DFT results

the gas-phase ion-pair formation e⁻ + GeF4(PMe3) → GeF4⁻ + PMe3⁺ + e⁻ was studied in ωB97M-V//ωB97X-D3(BJ) (remark: not checked against measurements), where its thermochemical threshold energy at 0 K equals 7.13 eV.